DFT results

tetragonal hafnium diantimonide (P4/nmm, No. 129), point defect Zr$_{Hf}$, site fraction 1/8
functional: GGA-PBEsol
density of states within about 0.4 eV of the Fermi level: 0.348 states/eV per atom

Pb2SnSeTe2 (P3m1), (11-20) surface, 4.4 Å film
functional: HSE
computed smallest direct gap: 1.831 eV

CuAu-type copper indium sulfide
functional: GGA-PBEsol
shear modulus (Hill average): 26.43 GPa
Young's modulus (Hill average): 71.10 GPa
elastic constant C11: 124.1 GPa
elastic constant C12: 41.70 GPa
elastic constant C13: 65.01 GPa

cubic Ba$_2$CdPoO$_6$ (Fm$\bar{3}$m, No. 225), point defect N$_{O}$, site fraction 1/24
functional: LDA
remark: doubtful: it includes the strain energy of another functional's geometry
substitution energy: 5.18 eV

orthorhombic barium zincate (Pnma, No. 62)
functional: HISS+SOC
computed band gap: 4.66 eV

orthorhombic MoSnSe$_4$ (Pmmn, No. 59)
functional: r2SCAN+rVV10
density: 6.191 g/cm³
mean distance to the nearest neighbour: 2.582 Å
lattice constant a: 3.479 Å
lattice constant b: 12.46 Å
lattice constant c: 6.567 Å
mean distance from Se to its 2 nearest neighbours: 2.605 Å

orthorhombic CaPtAl$_4$ (110) surface (Cmcm, No. 63), 4.0 Å thick film
functional: r²SCAN
remark: doubtful
density of states within about 0.2 eV of the Fermi level: 0.496 states/eV per atom

cubic LiZrRhSn (F$\bar{4}$3m, No. 216)
functional: HSE
computed widest gap near the Fermi level: 1.784 eV
computed gap between filled and empty levels: 1.784 eV

orthorhombic ordered Cd$_{0.25}$Hg$_{0.75}$S (Pmn2$_1$, No. 31), point defect Au$_{Cd}$, site fraction 1/4
functional: r²SCAN
remark: doubtful
net spin moment of the cell: 0.249 μB
largest spin moment on one atom: 0.060 μB

rhombohedral LuLaO$_2$ (R$\bar{3}$m, No. 166), point defect V$_{La}$ (q = 0), 28-atom cell, chemical potentials of the pure elements
functional: GGA-PBEsol
formation energy: 1.31 eV

monoclinic Ba$_2$Cu$_2$HfS$_5$ (C2/m, No. 12)
functional: r²SCAN
lattice constant a: 13.67 Å
lattice constant b: 3.940 Å
lattice constant c: 9.187 Å

Cr2TiHf2N5 (Imm2)
functional: SevenNet-0 (machine-learned potential)
formation energy: -1.22 eV per atom

KHBr2 (I4/mcm)
functional: HSE
formation energy: -1.13 eV per atom

Ir$_3$Rh, (111)-cut slab, approximately 9 Å thick, with Fe on the outermost Rh sites
functional: HSE
remark: doubtful
work function: 5.39 eV

tetragonal Pd$_7$SnGe$_2$ (100) surface (I4/mmm, No. 139), 4.0 Å thick film
functional: r²SCAN
work function: 4.77 eV

tetragonal Mg$_8$Bi (I4/mmm, No. 139), point defect V$_{Bi}$ (q = 0), cell size N$_{atoms}$ = 72
functional: SCAN
density of states within about 0.4 eV of the Fermi level: 0.394 states/eV per atom

RuB2 (Pmmn), Si substituting for Ru, 1 in 8
functional: GGA-PBEsol
substitution energy: 2.76 eV

Ba3V2O8 (R-3m), As substituting for O (5-fold site), 1 in 16
functional: r²SCAN
substitution energy: 6.65 eV

orthorhombic Pd$_3$S (100) surface (Cmcm, No. 63), 11.0 Å thick film
functional: PET-OMAD-S (machine-learned potential)
surface energy: 1.47 J/m²

rhombohedral ordered Cd$_{0.75}$Zn$_{0.25}$S (R3m, No. 160), point defect Zn$_{i}$ (q = 0), cell size N$_{atoms}$ = 32
functional: r²SCAN
largest shift of a host atom: 0.358 Å

tetragonal Ba$_3$LaAg$_4$ (P4/mmm, No. 123)
functional: MACE-MPA-0 (machine-learned potential)
bulk modulus: 25 GPa

cubic MgScPtCu (F$\bar{4}$3m, No. 216), point defect Ga$_{Pt}$, site fraction 1/8
functional: HSE
remark: doubtful
substitution energy: 1.27 eV

LiCeSn2 (Cmcm)
functional: HSE
net magnetic moment: 0.25 μB per atom

trigonal Y$_3$Pt$_2$Au$_3$ (P31m, No. 157), point defect Zr$_{Y}$, site fraction 1/9
functional: GGA-PBEsol
density of states within about 0.4 eV of the Fermi level: 0.576 states/eV per atom

tetragonal Be$_2$SnSiP$_4$ (100) surface (I$\bar{4}$, No. 82), 13.1 Å thick film
functional: LDA
remark: doubtful: the gap is so narrow that the bands may be crossed or inverted
computed smallest direct gap: 0.243 eV

cubic AgIn$_2$ (Fm$\bar{3}$m, No. 225), point defect In$_{Ag}$ (q = 0), In-rich environment, 24 atoms per supercell
functional: HSE
remark: doubtful: it includes the strain energy of another functional's geometry
formation energy: 0.33 eV

monoclinic Pd$_3$Ag$_2$Hg$_2$ (C2/c, No. 15)
functional: GGA-PBEsol
formation energy: -0.14 eV per atom

Hf5ZrC3N3 (P3m1), Mo substituting for Hf (site 3 of 5), 1 in 15
functional: r2SCAN+SOC
remark: doubtful: it includes the strain energy of another functional's geometry
substitution energy: 2.27 eV

Hf2PdSi2 (Immm), (100) surface, 3.8 Å film
functional: r²SCAN
density of states within about 0.2 eV of the Fermi level: 0.901 states/eV per atom

tetragonal Y$_2$Co$_2$Ga (P4/mbm, No. 127), point defect Co$_{i}$ (q = 0), cell size N$_{atoms}$ = 30
functional: HSE
density of states within about 0.4 eV of the Fermi level: 0.418 states/eV per atom
spin polarisation near the Fermi level: -11.91 %
net spin moment of the cell: 16.45 μB
largest spin moment on one atom: 1.884 μB

rhombohedral Pt$_2$AgSn$_4$ (R$\bar{3}$m, No. 166), point defect Sb$_{Sn}$ (4-fold site), site fraction 1/16
functional: GGA-PBEsol
substitution energy: 0.34 eV

hexagonal V$_4$AuC$_2$S (P$\bar{6}$m2, No. 187), point defect S$_{Au}$ (q = 0), cell size N$_{atoms}$ = 32
functional: LAK
density of states within about 0.4 eV of the Fermi level: 0.603 states/eV per atom